Computed values

Crystal; System; Theory; Remark; Result
reaction Ti(N(CH3)2)3(Cp)* → Ti(CH3NCH2)(N(CH3)2)2(Cp)* + H* on Si/Ti-terminated C54-TiSi2(131) (axes a < b < c); -; harmonic transition-state theory on r2SCAN+rVV10//rev-vdW-DF2; "the same calculation in rev-vdW-DF2 missed its lab check on barriers; a bond is so stretched that an adsorbate may be little more than its pieces; the barrier may be too low, as DFT didn't follow the whole path"; log10 of the backward rate constant in s⁻¹ (300 °C, per site at unit coverages) 0.8
loss of one I atom from adsorbed CH3CH2I to the Cu(111) surface, leaving C2H5* and I*; -; harmonic transition-state theory on RPBE//rev-vdW-DF2; a structure isn't fully relaxed; "log10 of the backward rate constant in s⁻¹ (300 °C, per site at unit coverages) 6.0; log10 of the reaction probability per collision from the gas (300 °C) -7.5"
ZnI* → Zn* + I* on Mo(110); -; harmonic transition-state theory on RPBE//rev-vdW-DF2; -; log10 of the backward rate constant in s⁻¹ (300 °C, per site at unit coverages) 10.0
the reaction Rh(EtCp)(cod)* → Rh(cod)* + (EtCp)* on Rh(100); cod: 1,5-cyclooctadiene; harmonic transition-state theory on RPBE//rev-vdW-DF2; only an estimate, as no saddle converged; "log10 of the backward rate constant in s⁻¹ (300 °C, per site at unit coverages) -12.4; log10 of the reaction probability per collision from the gas (300 °C) -12.0"
Si3H8* → SiH3SiH2* + SiH3* step on Si-terminated NbSi2(10-12) already holding 7.8 CH3O* per nm²; 1.53 nm² cell; harmonic transition-state theory on r2SCAN+rVV10//rev-vdW-DF2; "the same calculation in rev-vdW-DF2 missed its lab check on clean surfaces' barriers; the surface itself rearranges; an adsorbed state may be short-lived; the layer rearranges into a higher form than its reference, and a lower one may exist; only an estimate, as no saddle converged"; log10 of the backward rate constant in s⁻¹ (300 °C, per site at unit coverages) 0.6
the reaction RuCl2(CO)3* + Zn* → RuCl(CO)3* + ZnCl* on Ru(0001); -; harmonic transition-state theory on r2SCAN+rVV10//rev-vdW-DF2; "the same calculation in rev-vdW-DF2 missed its lab check on barriers; a ligand is bound by another atom than usual; only an estimate, as no saddle converged"; log10 of the backward rate constant in s⁻¹ (300 °C, per site at unit coverages) 5.9
reaction Si3H8(a) + I(a) → SiH3SiH2SiH2(a) + HI(a) on Sc/Si-terminated (010) ScSi (axis setting c < a < b); -; harmonic transition-state theory on optB88-vdW//rev-vdW-DF2; "the same calculation in rev-vdW-DF2 missed its lab check on barriers; an adsorbate has partly split; the path's real top is probably higher; only an estimate, as no saddle converged"; log10 of the backward rate constant in s⁻¹ (300 °C, per site at unit coverages) 9.2
AlH(CH3)2Cl* → Al(CH3)2Cl* + H* on Al/Cu-terminated θ-CuAl2(101); -; harmonic transition-state theory on r2SCAN+rVV10//rev-vdW-DF2; "the same calculation in rev-vdW-DF2 missed its lab check on barriers; no saddle was found on the path"; log10 of the backward rate constant in s⁻¹ (300 °C, per site at unit coverages) 8.5
reaction Al(CH3CH(CH2)CH3)3* → Al(CH3CH(CH2)CH3)2* + CH3CH(CH2)CH3* on Al-terminated D023-ZrAl3(110); -; harmonic transition-state theory on rev-vdW-DF2; "this method missed its lab check on barriers; no saddle, as the path falls straight to the products; a reactant or product has no intact minimum"; log10 of the backward rate constant in s⁻¹ (300 °C, per site at unit coverages) 9.5
the reaction SiHCl3* → SiHCl2* + Cl* on Co/Si-terminated CoSi(100) precovered with 1.9 (EtCp) per nm²; 1.56 nm² cell; harmonic transition-state theory on optB88-vdW//rev-vdW-DF2; "the same calculation in rev-vdW-DF2 missed its lab check on clean surfaces' barriers; DFT didn't follow the whole path"; log10 of the backward rate constant in s⁻¹ (300 °C, per site at unit coverages) 0.5
Ni(NO)* dissociation to Ni* + NO* over Al-terminated Ni2Al3(10-11); -; harmonic transition-state theory on rev-vdW-DF2; this method missed its lab check on barriers; log10 of the backward rate constant in s⁻¹ (300 °C, per site at unit coverages) 1.9
SiCl2* → SiCl* + Cl* on F-precovered, Si-terminated Mo3Si(110) (14.8 F/nm²); 1.35 nm² cell; harmonic transition-state theory on rev-vdW-DF2; "this method missed its lab check on clean surfaces' barriers; the surface itself rearranges; the layer rearranges into a higher form than its reference, and a lower one may exist; the layer has a lower arrangement that the search missed; the barrier may be too high, as the path starts above the reactants' lowest state; counts from the reactant's rearranged layer; the top may be too high, as its layer is in a higher form than the reactant's; may include a further rebuilding of the surface; only an estimate, as no saddle converged"; log10 of the backward rate constant in s⁻¹ (300 °C, per site at unit coverages) 2.8
the reaction Hf(cyclo[CCHCHCHCH])Cl3* → HfCl3* + cyclo[CCHCHCHCH]* on Si-terminated HfSi(210) (axes b < c < a); -; harmonic transition-state theory on optB88-vdW//rev-vdW-DF2; "the same calculation in rev-vdW-DF2 missed its lab check on barriers; the saddle has no imaginary mode on a rigid slab"; log10 of the backward rate constant in s⁻¹ (300 °C, per site at unit coverages) 9.1
reaction Ir(C2H4)(Cp)* → Ir(C2H4)* + (Cp)* on Ir(100); -; harmonic transition-state theory on optB88-vdW//rev-vdW-DF2; the same calculation in rev-vdW-DF2 missed its lab check on barriers; log10 of the backward rate constant in s⁻¹ (300 °C, per site at unit coverages) 0.1
the reaction CN* → C* + N* on Si/Ti-terminated Ti5Si3(0001); -; harmonic transition-state theory on rev-vdW-DF2; "this method missed its lab check on barriers; the program warned about an electronic state; an adsorbed atom has sunk below the surface"; log10 of the backward rate constant in s⁻¹ (300 °C, per site at unit coverages) -45.7
WO2Cl2_ads + AlH2_ads → AlH2Cl_ads + WO2Cl_ads over W(110); -; harmonic transition-state theory on r2SCAN+rVV10//rev-vdW-DF2; "the same calculation in rev-vdW-DF2 missed its lab check on barriers; an earlier saddle may be higher"; log10 of the backward rate constant in s⁻¹ (300 °C, per site at unit coverages) 3.2